Calculated properties

clean ruthenium (0001) surface, reaction Ru(PhEt)(Et-chd) → Ru(PhEt)* + Et-chd* (Ru(PhEt)(Et-chd) = (1-ethyl-1,4-cyclohexadiene)(ethylbenzene)ruthenium) at a full inhibitor layer of bis(dimethylamino)dimethylsilane (bound by SiMe2(NMe2)2 → SiC6H17N2* + ½ H2; 1.9 per nm²), less one molecule per cell,, lateral cell area 1.57 nm², under 10 Pa of gas by transition-state theory on optB88-vdW//r²SCAN+rVV10 (remark: not checked against measurements; its electronic state is in doubt; with estimated vibrations) -> log10 of the back-reaction rate constant in s⁻¹ at 250 °C 3.4
Ru_Zr substitutional defect in amorphous Ni₅₀Zr₅₀, arithmetic mean over sites by RPBE on r²SCAN geometries (remark: the same calculation in r2SCAN missed its lab check; a learned potential made the glass; only 1 site gave a value; sites were chosen for an easy hop of the host's atom) -> vacancy-hop activation energy relative to Zr self-diffusion (migration barrier difference minus binding energy) 0.90 eV
clean copper (111) surface, reaction Hf(NMe2)4 → C8H23HfN4* + H* (by C-H scission; Hf(NMe2)4 = tetrakis(dimethylamido)hafnium) at a full inhibitor layer of methanethiol (bound by MeSH → CH3S* + ½ H2; 6.1 per nm²), less one molecule per cell,, 1.48 nm² of surface per supercell by r²SCAN+rVV10 (remark: the inhibitors move aside, over an unknown barrier) -> reacting C-H distance at the transition state 1.92 Å, reacting H-Cu distance at the transition state 1.85 Å, reacting C-Cu distance at the transition state 3.01 Å
gas-phase DEA reaction CFBrI + e⁻ → CBrI + F⁻ by r²SCAN-D4//ωB97X-D3(BJ) (remark: not checked against measurements) -> thermochemical reaction threshold ΔE(0 K) 1.16 eV
a-In–Ga–Zn–O with cation ratio In:Ga:Zn = 2:1:2, 91 O atoms, defect-free, melt-quenched sample 2 by r2SCAN meta-GGA (remark: not checked against measurements; a learned potential made the glass) -> initial-state O 1s core-electron binding energy (CEBE) relative to the mean of all O atoms, averaged across the 9 with bonds to 3 In and 1 Zn 0.08 eV, mean initial-state 1s binding energy of the 3 O atoms bound to 4 In minus that of all O atoms 0.39 eV, mean initial-state O 1s BE shift from the all-site mean for the 3 sites with 1 In, 2 Ga and 1 Zn nearest neighbours 0.52 eV, mean initial-state O 1s BE shift from the all-site mean for the 11 sites with 1 In, 1 Ga and 1 Zn nearest neighbours -0.20 eV, mean initial-state O 1s BE shift from the all-site mean for the 7 sites with 1 In, 1 Ga and 2 Zn nearest neighbours 0.12 eV, initial-state O 1s core-electron binding energy (CEBE) relative to the mean of all O atoms, averaged across the 5 with bonds to 1 In and 3 Zn -0.10 eV
one Al atom replacing Mo in the Mo(110)/a-SiO₂/Mo(110) structure with 1.8 added O per nm², at interface 1 in the electrode's terminating plane, bound to 6 Mo + 2 O, defect density 8.9×10¹³ per cm² by LAK (remark: one site in one model; includes a wider rearrangement of the stack; not checked against measurements) -> formation energy at the electrode's Fermi level (against fcc Al and bcc Mo) -1.16 eV
a-In–Ga–Zn–O with cation ratio In:Ga:Zn = 1:1:2, Zn atom (bonded to 4 O at 1.95 to 2.01 Å), defect-free, melt-quenched sample 3 by r2SCAN meta-GGA (remark: such values missed their lab check; a learned potential made the glass) -> ⁶⁷Zn NMR quadrupolar coupling parameter C_Q 14.0 MHz, asymmetry ηQ of the quadrupole coupling tensor 0.68
Sn(NMe2)4 adsorbed on Si0.5Ge0.5(100)-(2×1), with one H on each dimer atom, coverage 0.82 per nm², reacted: split into SnC6H18N3 (on Ge) and C2H6N (on Si), 1 Sn-N bond opened by HSE06-D3//r²SCAN+rVV10 (remark: not checked against measurements; one random arrangement of the alloy; other products may be lower) -> reactive chemisorption energy, gas-phase reference (negative = exothermic) -1.62 eV
beta-Si₃N₄ in P6₃/m, O substitutional on N adjacent to Si on the N site (ON–SiN), most stable configuration of each charge state by DD-r²SCAN (remark: not checked against measurements) -> relaxation volume in charge state -1 with the Fermi level at the valence band maximum 16.6 Å^3, relaxation volume for q = -1, EF at the CBM 14.4 Å^3
amorphous indium zinc oxide with an atomic In:Zn ratio of 1:5, H atom (neighbours Zn at 1.71 Å (which has 3 O), Zn at 1.72 Å (4 O); nearest O at 2.35 and 2.70 Å) at an O vacancy holding two H (charge +1; as two H on metals; the missing O was bonded to 4 Zn; nearest metals Zn at 1.8 Å, Zn at 1.9 Å, Zn at 2.3 Å, Zn at 2.4 Å and Zn at 3.1 Å) by LAK on r²SCAN geometries (remark: a learned potential made the glass; the structure isn't a minimum in HSE06; this form is never the stable one in HSE06) -> isotropic hyperfine coupling a_iso(¹H) 447 MHz, ¹H HFCC (smallest-magnitude principal component) 446 MHz, principal value of A(¹H) with the second-largest magnitude 447 MHz, ¹H hyperfine interaction along the principal axis of strongest coupling 450 MHz
reduced-density amorphous InGaZnO₄ (ρ = 5.24 g cm⁻³), O atom (neighbours Ga at 1.85 Å (which has 4 O), Ga at 1.90 Å (5 O), In at 2.09 Å (3 O); 3.79 Å from the defect) at an O vacancy holding one H (charge -1; as H on metal; the missing O was bonded to 2 In and 2 Zn; nearest metals In at 1.5 Å, In at 2.1 Å, Zn at 2.5 Å, Zn at 2.6 Å and Ga at 3.9 Å) by LAK ΔSCF on r²SCAN geometries (remark: not checked against measurements; a learned potential made the glass; metals trap two of the electrons, and in HSE06 such forms are almost never as stable as charge +1; without the cell's charged background, about 0.2 eV higher per unit of positive charge) -> O 1s core-level binding energy shift relative to the O average in the defect-free film -0.37 eV
tetragonal NbAl₃ in I4/mmm, vacant Al site (VAl), Al sublattice 4d, Strukturbericht D0_22 by r2SCAN meta-GGA -> relaxation volume in a 256-site supercell -2.2 Å^3, distance from the vacancy to the nearest Al atom 2.55 Å
oxygen-vacancy–nitrogen complex near the interface of an amorphous HfO₂ film on amorphous InGa₃Zn₂O₈, 0.1 Å deep in a-HfO₂, measured from interface 2 by HISS (remark: one site in one model; not checked against measurements) -> binding energy Eb referenced to an isolated N atom, positive for a bound state, with the defect charge unchanged at 0 3.77 eV
gaseous TaCl3⁻, quartet, anion of: tantalum trichloride by B2GP-PLYP-D3(BJ)//ωB97X-D3(BJ) (remark: a ground state's spin is unsure) -> electronic energy difference E(doublet) − E(quartet) 0.08 eV
one Cu atom filling a single Si vacancy in the uppermost plane of the Co/Si-terminated CoSi (100) facet by rev-vdW-DF2 (remark: this method missed its lab check on pure metals) -> segregation energy ΔE_seg referenced to a like site 4.4 Å beneath the surface (negative values favour this site) 0.04 eV
aqueous reaction of [GeF₄-F]⁻ with H₃O⁺ that splits the Ge-F bond by acid hydrolysis, 3 added explicit waters, c(etchant) = 1 mol/L, along the associative path by r²SCAN-D4/SMD//B3LYP-D4 (remark: this method missed its lab check) -> G(reactant complex) − G(separated reactants) at 25 °C 20.8 kJ mol⁻¹, ΔGIM relative to the sum of the isolated reactants (adduct intermediate, T = 25 °C) -3.5 kJ mol⁻¹, Gibbs free energy of TS2 (Ge–F bond cleavage with 2 H transfers) relative to the separated reactants at 25 °C 49.4 kJ mol⁻¹, relative free energy of the product complex (PC) at 25 °C, with the sum of the isolated reactants set to zero 9.9 kJ mol⁻¹